Simulation summary

wurtzite GaN [P63mc], Fe on Ga's site next to O on N's site, charge 0, spin 2, about Cs symmetry, nucleus: Ga with 4 N at 1.90 to 1.96 Å, 3.28 Å from the atom with the most spin / r2SCAN on HSE06 geometries / ⁶⁹Ga quadrupole coupling constant -14.6 MHz / local spin population from Voronoi analysis 0.001 electrons